{"formula": "Sn3In3Au4Sb2", "sg": "R3m", "xc": "r2SCAN", "formation energy [eV/atom]": -0.09}
{"formula": "SnTaHfS6", "sg": "P3m1", "case": "lattice fixed to that of HfTaSnSe6", "xc": "HSE06+D3(BJ)", "calculated band gap [eV]": 0.00}
{"formula": "C2H6Zn", "sg": "P21/c", "case": "at 2 GPa", "xc": "HSE06+BSE", "binding energy of the lowest direct exciton [eV]": 0.950, "energy of the lowest bright exciton [eV]": 4.651, "refractive index at 589 nm with excitons": 1.986}
{"formula": "Ag2Pt9Cr", "sg": "P4/mmm", "case": "spin-paired calculation", "xc": "LDA", "remark": "doubtful: it includes the strain energy of another functional's geometry", "energy relative to the ferromagnetic start [meV per Cr atom]": 154.9}
{"formula": "AlPd3SnNi", "sg": "P-6m2", "xc": "PBEsol", "density [g/cm³]": 9.821, "mean distance to the nearest neighbour [Å]": 2.541, "lattice constant a [Å]": 4.342, "lattice constant c [Å]": 5.424, "mean distance from the Sn site to its 11 nearest neighbours [Å]": 2.745}
{"formula": "PtPd2C2", "sg": "C2", "xc": "PET-OMat-S (machine-learned potential)", "shear modulus (Hill average) [GPa]": 43.63, "Young's modulus (Hill average) [GPa]": 121.0, "Poisson's ratio (Hill average)": 0.386, "longitudinal speed of sound in a polycrystal [km/s]": 4.572, "transverse speed of sound in a polycrystal [km/s]": 1.967, "elastic Debye temperature [K]": 283.5}
{"formula": "L12 Pt3Hf", "xc": "r2SCAN", "density [g/cm³]": 19.71, "mean distance to the nearest neighbour [Å]": 2.833, "lattice constant a [Å]": 4.007, "mean distance from the Hf site to its 12 nearest neighbours [Å]": 2.833}
{"formula": "Ga2In2MgSr", "sg": "P-3m1", "xc": "PBEsol", "density of states within about 0.2 eV of the Fermi level [states/eV per atom]": 0.458}
{"formula": "YInTi2O7", "sg": "Imma", "xc": "PET-OMat-S (machine-learned potential)", "lowest optical phonon at the zone centre (negative if imaginary) [cm⁻¹]": -152.6}
{"formula": "ZrTaS2Te2", "sg": "P3m1", "xc": "SOGGA", "density of states within about 0.2 eV of the Fermi level [states/eV per atom]": 0.591}
{"formula": "CuAu2Pd5", "sg": "I4/mmm", "case": "+2.25% axial strain along [100] at fixed cross-section", "xc": "r2SCAN", "density of states within about 0.2 eV of the Fermi level [states/eV per atom]": 0.906, "energy relative to the unstrained cell [meV/atom]": 5.529, "uniaxial stress, positive in tension [GPa]": 5.071}
{"formula": "Ti2Zr2O", "sg": "P4/mmm", "case": "-0.8% biaxial strain in the (110) plane", "xc": "r2SCAN", "density of states within about 0.2 eV of the Fermi level [states/eV per atom]": 1.022, "energy relative to the unstrained cell [meV/atom]": 1.893, "mean in-plane stress, positive in tension [GPa]": -2.066}